Ni(CH3CH(CH3)NCHCHNC(CH3)CH3)(iPr-dad) adsorbed on Ni/Si-terminated NiSi(111), iPr-dad: 1,4-diisopropyl-1,4-diazabutadiene / rev-vdW-DF2 / smallest bond length between Ni of the adsorbate and Si of the surface: 2.21 Å / shortest Ni-Ni bond length at the adsorbate/surface interface: 2.74 Å / smallest bond length between N of the adsorbate and Ni of the surface: 2.06 Å / smallest bond length between N of the adsorbate and Si of the surface: 1.76 Å / length of the longest C-C bond within the adsorbed species: 1.53 Å / largest C-N bond length inside the adsorbate: 1.50 Å